First-principles data

| compound | case | functional | remark | E_rem, lowest value among the sites found, any ligands sourced from the surface [eV] |
|---|---|---|---|---|
| AlN(0001) after 1.0 HCl per nm² adsorb on a surface having three Al–OH and one Al–H₂O per four top-layer Al atoms | removal of one surface atom as NH3(g), 1.00 nm² slab cell | RPBE//r2SCAN+rVV10 | not checked against measurements; a rebuilt layer, which a real surface needn't reach; an upper bound; the polar slab has an unscreened field; the starting surface has a lower form | 0.50 |
| rearranged form of bare β-Si3N4(0001), after adsorbing 5.3 Cl per nm² | removal of one surface atom as SiCl4(g), 1.50 nm² cell | RPBE//r2SCAN+rVV10 | not checked against measurements; a rebuilt layer, which a real surface needn't reach; an upper bound | 5.49 |
| initially bare (110)-oriented InP after a surface uptake of 8.2 × 10¹⁴ HF/cm² | removal of one surface atom as PF3(g), 1.47 nm² slab cell | HSE06//r2SCAN+rVV10 | not checked against measurements; a rebuilt layer, which a real surface needn't reach; an upper bound | 1.87 |
| pristine p(2×2)-reconstructed Si₀.₅Ge₀.₅(100) slab with tilted dimers after O adsorption at 6.5 per nm² | removal of one surface atom as SiO(g), 1.23 nm² slab cell | rev-vdW-DF2//r2SCAN+rVV10 | not checked against measurements; a rebuilt layer, which a real surface needn't reach; an upper bound; one random arrangement of the alloy | 2.91 |
| hydroxylated β-Ga2O3(010), with 5.8 terminal OH and 5.8 bridging OH per nm², after adsorbing 5.8 HF per nm² | removal of one surface atom as GaF3(g), 1.37 nm² cell | r2SCAN+rVV10 | not checked against measurements; an upper bound; the starting surface has a lower form | 5.02 |
| initially clean Au(111) after adsorption of 13.7 O atoms per nm² | removal of one surface atom as AuO(g), 0.87 nm² slab cell | RPBE//r2SCAN+rVV10 | not checked against measurements; a rebuilt layer, which a real surface needn't reach; an upper bound | 3.26 |
| initially bare Cu2O(111), after adsorbing 2.4 HCl per nm² | removal of one surface atom as H2O(g), 1.24 nm² cell | rev-vdW-DF2//r2SCAN+rVV10 | not checked against measurements; a rebuilt layer, which a real surface needn't reach; an upper bound | 1.09 |
| amorphous Si₂N₂O (1.7 NH₂, 3.4 OH, 3.4 NH per nm²) with 5.1 HCl per nm² adsorbed | removal of one surface atom as NH3(g), 1.18 nm² slab cell | rev-vdW-DF2//r2SCAN+rVV10 | not checked against measurements; a rebuilt layer, which a real surface needn't reach; an upper bound; one patch of a glass that a learned potential made; the starting surface has a lower form | 1.59 |
| Br-substituted α-Al₂O₃(11̄02) (initially bare, 6.6 O replaced per nm², 2 Br per replaced O) | removal of one surface atom as AlBr3(g), 1.22 nm² slab cell | rev-vdW-DF2//r2SCAN+rVV10 | not checked against measurements; a rebuilt layer, which a real surface needn't reach; an upper bound | 1.06 |
| H/GaAs(110) with 4.4 H atoms nm⁻² adsorbed on the originally clean surface | removal of one surface atom as GaH3(g), 1.35 nm² slab cell | RPBE//r2SCAN+rVV10 | not checked against measurements; an upper bound | 2.95 |
| HBr/SnO₂(110) (rutile, 3.1 molecules nm⁻² adsorbed on the clean surface) | removal of one surface atom as H2O(g), 1.29 nm² slab cell | RPBE//r2SCAN+rVV10 | not checked against measurements; an upper bound; sensitive to the slab's thickness | 1.44 |
| initially bare Ir(100), after adsorbing 3.4 I per nm² | removal of one surface atom as Ir(g), 1.18 nm² cell | RPBE//r2SCAN+rVV10 | not checked against measurements; an upper bound | 6.72 |
| initially bare tetragonal SrTiO3(001), SrO-ended, after adsorbing 9.9 HCl per nm² | removal of one surface atom as H2O(g), 1.21 nm² cell | rev-vdW-DF2//r2SCAN+rVV10 | not checked against measurements; a rebuilt layer, which a real surface needn't reach; an upper bound | 1.30 |
| fluorinated anatase TiO₂(001) with 4.7 terminal F/nm², after 2:1 F-for-O substitution at 1.6 O/nm² | removal of one surface atom as TiF4(g), 1.28 nm² slab cell | rev-vdW-DF2//r2SCAN+rVV10 | not checked against measurements; a rebuilt layer, which a real surface needn't reach; an upper bound | 4.22 |
| S/TiN(100) with 8.4 S atoms nm⁻² adsorbed on the originally clean surface | removal of one surface atom as Ti(g), 0.71 nm² slab cell | rev-vdW-DF2//r2SCAN+rVV10 | not checked against measurements; a rebuilt layer, which a real surface needn't reach; an upper bound; the slab may be too thin | 9.15 |
| rearranged bare C54-TiSi₂(001) carrying 5.1 adsorbed O per nm² | removal of one surface atom as TiO2(g), 1.57 nm² slab cell | RPBE//r2SCAN+rVV10 | not checked against measurements; a rebuilt layer, which a real surface needn't reach; an upper bound | 5.50 |
| HBr/a-InGaZnO₄ (coverage 6.0 nm⁻², clean starting surface) | removal of one surface atom as GaBr3(g), 1.16 nm² slab cell | HSE06//r2SCAN+rVV10 | not checked against measurements; a rebuilt layer, which a real surface needn't reach; an upper bound; one patch of a glass that a learned potential made | 1.89 |
| hydroxylated monoclinic ZrO2(001), with 7.5 bridging OH per nm², after replacing 7.5 OH per nm² by F | removal of one surface atom as ZrF4(g), 1.07 nm² cell | HSE06//r2SCAN+rVV10 | not checked against measurements; an upper bound | 5.01 |
| I-covered Ge(100) at 1.6 I atoms/nm², starting from the clean p(2×2) buckled-dimer surface | removal of one surface atom as GeI(g), 1.28 nm² slab cell | RPBE//r2SCAN+rVV10 | not checked against measurements; an upper bound | 3.12 |
| 4H-SiC(0001):H (one H per top Si atom) following adsorption of 4.1 HF per square nanometre | removal of one surface atom as SiHF2(g), 0.98 nm² slab cell | rev-vdW-DF2//r2SCAN+rVV10 | not checked against measurements; a rebuilt layer, which a real surface needn't reach; an upper bound; on the hexagonally stacked one of this polytype's two terraces | 4.07 |
| initially bare Ta(110), after adsorbing 19.6 O per nm² | removal of one surface atom as Ta(g), 0.92 nm² cell | RPBE//r2SCAN+rVV10 | not checked against measurements; a rebuilt layer, which a real surface needn't reach; an upper bound | 7.26 |
| initially bare GaN(10-10), after replacing 4.1 N per nm² by 3 F each | removal of one surface atom as GaF3(g), 0.99 nm² cell | HSE06//r2SCAN+rVV10 | not checked against measurements; an upper bound | 2.28 |